DFT results

formula	case	theory	remark	shortest adsorbate–surface Ta–F distance [Å]	shortest adsorbate–surface N–Ga distance [Å]	largest change in d(Ta–N) from the free to the adsorbed molecule [Å]	largest change in d(C–N) from the free to the adsorbed molecule [Å]	largest change in d(C–H) from the free to the adsorbed molecule [Å]
Ta(NMe2)5 adsorbed on fluorinated β-Ga2O3(010), with 2.9 terminal F and 8.7 bridging F per nm²	coverage 0.73 per nm², intact	r²SCAN+rVV10	partly dissociated, with a bond stretched by over 18%; the surface is metastable, as it has a lower form; a bond of the surface opens	2.15	1.96	0.524	0.049	-0.018